Task: estimate the r2SCAN result for L10 PtPd (under biaxial strain of +1.5% in the (001) plane, other dimensions fixed).
Answer: calculated E$_{g}$ 0.0 eV

Q: What does PBEsol give for tetragonal EuVS$_{4}$ (I4$_{1}$/amd)?
A: The magnetic moment per atom is 1.0 Bohr magnetons per atom.

Q: What does PBEsol give for cristobalite-type boron orthophosphate (I-4) (under biaxial strain of +1.6% in the (001) plane, other dimensions fixed)?
A: The mean nearest-neighbour distance is 1.480 Å, the shortest bond length from B to its first coordination sphere is 1.468 Å and the longest B–X distance (X = first-shell neighbor) is 1.468 Å.

Task: estimate the BLYP result for tetragonal MgZr$_{2}$N$_{3}$I (P4/mmm).
Answer: cell volume per atom 17 Å^3/atom

Task: estimate the PBEsol result for tetragonal ZrTiSe$_{4}$ (P-4m2) (at 0.5 GPa) (remark: doubtful).
Answer: electronic density of states near the Fermi level (within about 0.2 eV) 0.134 states/eV per atom

Q: What does PBEsol give for tetragonal LiMgP (P4/nmm)?
A: The C$_{44}$ is 58.72 GPa.

Task: estimate the PBE result for post-perovskite NaCoF$_{3}$.
Answer: magnetic moment per atom 0.6 Bohr magnetons per atom

Task: estimate the GFN1-xTB (tight binding) result for trigonal Ga$_{3}$AlN$_{4}$ (P3m1) (+0.8% strain applied along the [0001] axis).
Answer: cell volume per atom 13 Å^3/atom

Q: What does r2SCAN give for tetragonal GeSc$_{2}$Se$_{2}$Te$_{2}$ (I-4m2) (under biaxial strain of -3.6% in the (001) plane, other dimensions fixed) (remark: doubtful: the gap is so narrow that the bands may be inverted)?
A: The m$_{e}$* is 0.42 m_0.

Q: What does PBEsol give for Zn2InAlO5 (P63/mmc) (-1% biaxial strain in the (0001) plane)?
A: The cell volume per atom is 11 Å^3/atom.

Task: estimate the HSE06 result for tetragonal LaYAl$_{2}$O$_{6}$ (I-42m) (-4.5% uniaxial deformation along [001], cell otherwise fixed).
Answer: calculated lowest direct band-gap energy E$_{dir}$ 5.491 eV

Task: estimate the SevenNet-0 (machine-learned potential) result for rhombohedral YbPbS$_{2}$ (R-3m).
Answer: E$_{form}$ -1.4 eV atom⁻¹